Simulation summary

At the ωB97M-V/SMD//B3LYP-D4 level, aqueous SiF-O at a corner of the prism Si6O9, on the edge between its two triangles, whose other corners bear H (prior to attack on the bond marked by the dash) shows a Wiberg bond index of the Si–O bond to the leaving group of 0.73, a partial charge on the central Si from IAO population analysis of 2.02 e, a leaving-oxygen IAO charge of -1.01 e, a HOMO energy of -12.079 eV and an E_LUMO (possibly a diffuse state) of 0.802 eV.
At the PBEsol ΔSCF on r2SCAN+rVV10 geometries level, a W atom (in Cl3W; bonded to 3 Cl, and to 4 Ir of the surface) of the adsorbed product of the step WCl4* → WCl3* + Cl* (earlier: WCl5 dissociates at its bond to Cl) on clean Ir(111) (adsorbed at an areal density of 0.98/nm²) (remark: its lab check passed, but had no case like this; its calibration, in a metal, may not carry over; the product may have lower forms; less sure for a transition metal in a compound) shows a BE(W 4f7/2) relative to the Fermi edge with single-line experimental calibration of 32.26 eV.
At the LAK on r2SCAN geometries level, calcium-doped InAs (F-43m) with a dopant concentration of 5.6×10²⁰ atoms/cm³ (3.12% of the indium replaced) (periodic doping, neutral charge state, lattice vectors held at pristine r2SCAN+rVV10 values, SOC off) (remark: not checked against measurements) shows a valence band maximum relative to the Fermi level in the undoped crystal with the same hole density and a uniform neutralising background of 0.175 eV.
At the LAK on r2SCAN geometries level, a Ga atom (bonded to 5 O; to 4 O without the defect; 2.64 Å from the defect) at interstitial H (charge -1; as a hydroxyl; nearest metals Zn at 2.5 Å, Ga at 2.6 Å, Ga at 2.6 Å, Zn at 2.7 Å and Zn at 2.9 Å) in amorphous Ga-Zn mixed oxide with a molar Ga-to-Zn ratio of 1:1 (remark: such values missed their lab check; a learned potential made the glass; metals trap two of the electrons) shows a C_Q(⁷¹Ga) of -9.6 MHz.
According to r2SCAN, a substitutional tantalum impurity at the Σ5 (310)[001] symmetric tilt grain boundary in face-centered cubic copper (one Ta per 0.20 nm² of grain boundary, 0 K tensile test along the boundary normal without Poisson contraction, 40-site bicrystal, smallest width 3.6 Å, boundary separation 12 Å, strain referenced to the pristine bicrystal length, tensile positive) has a stress along the loading direction at 0% strain of -1.6 GPa, a stress along the loading direction at 3% strain of 4.2 GPa, a stress along the loading direction at 6% strain of 9.5 GPa, a stress along the loading direction at 9% strain of 13.6 GPa, a stress along the loading direction at 12% strain of 16.8 GPa and a stress along the loading direction at 15% strain of 19.2 GPa.
According to PBE0-D4//rev-vdW-DF2, the reaction 2 CdI2(s) = Cd2I4(g) (layer structure, SG P3m1, 13 f.u./primitive cell) (remark: the same calculation in rev-vdW-DF2 missed its lab check on differences between like compounds) has an electronic energy change on sublimation (no vibrational terms) of 236.9 kJ/mol and an enthalpy of sublimation at 298 K, estimated as the static sublimation energy minus 2RT of 232.0 kJ/mol.
According to rev-vdW-DF2, Nb5 adsorbed on clean wurtzite ZnO(10-10) (most stable cluster geometry obtained, surface reaction not included) (remark: the same calculation in r2SCAN+rVV10 missed its lab check; a larger cell may hold a lower, longer shape; rests on an intact structure that is metastable against reacting with the surface; the program warned about an electronic state) has a per-atom atomization energy of the supported cluster, to free atoms and the bare surface of 5.56 eV.
According to r2SCAN+rVV10, polar orthorhombic Hf0.5Zr0.5O2 (space group Pca2_1) with 3.12% of the cations replaced by Sc and 3.12% by P (fully relaxed at zero stress, one Hf15Zr15ScPO64 special quasirandom structure, uniform switching path that exchanges the polar and spacer layers) has a mean anion travel with respect to the cation sublattice of 0.513 Å and an average effective charge carried by an anion during switching of -1.95 e.
According to PBEsol ΔSCF on r2SCAN+rVV10 geometries, a surface O atom (bonded to 2 Sn, and to Sn of the adsorbate; 0.7 Å below the adsorbate-free surface's top heavy atom) beside the adsorbed product of the step O-H* + O-Sn(NMe2)3* → (O)2Sn(NMe2)2* + HNMe2 (earlier: Sn(NMe2)4 binds at O-H and loses NMe2 as HNMe2) on hydroxylated rutile SnO2(110), with 4.7 terminal OH and 4.7 bridging OH per nm² (coverage 0.78 per nm²) (remark: its lab check passed, but had no case like this; the product may have lower forms) has a BE(O 1s) relative to E_vac of the surface prior to adsorption (single-line experimental calibration) of 536.46 eV and an oxygen 1s core-electron binding energy shift (ΔCEBE) from the same level in the substrate of 0.52 eV.
At the r2SCAN+rVV10 level, one Kr atom in OSG (SiCOH) with one methyl group per Si atom (modeled as Si22C22O33H66) (in the limiting constriction of one cell, whose centre lies 1.75 Å from the nearest atom of the undistorted network, shortest contact 2.79 Å for Kr···H) (remark: not checked against measurements; the glass is a bond-switching model; the barrier is only a lower bound for its path; one of the path's saddles is unconfirmed, so the barrier may be too low) shows a permeation barrier (highest point on the lowest-barrier path through the glass, relative to the free gas) of 0.25 eV, a migration energy E_m (deepest site to the peak of the lowest-barrier path across the glass) of 0.43 eV and a zero-point energy correction to the permeation barrier of 0.01 eV.
At the harmonic transition-state theory on rev-vdW-DF2 level, the reaction NH2* → NH* + H* on Ru(10-15) precovered with 8.9 NH per nm² (1.35 nm² cell) (remark: this method missed its lab check on clean surfaces' barriers; the layer rearranges into a higher form than its reference, and a lower one may exist) shows a log10 k_b (s⁻¹ per site, unit coverages) at 300 °C of 4.8.
According to r2SCAN+rVV10, the reaction O-Mn(EtCp)* + H2O + H2O → O-Mn(OH)* + EtCpH + H2O (co-reactant's ligand exchange; following O-H* + Mn(EtCp)2 → O-Mn(EtCp)* + EtCpH; the grafted Mn is bonded to one O and one OH of the surface) on α-cristobalite SiO2(101) with 4.9 single silanols per nm² (1.63 nm² cell) (remark: not checked against measurements) has an E_ads of both co-adsorbed molecules before reaction (negative if bound) of -1.79 eV, an energy of reaction between isolated reactants and isolated products of 0.23 eV, a reaction energy to the adsorbed product state, referenced to the separated reactants, before desorption of -1.67 eV and a desorption energy E_des of both volatile products of 1.90 eV.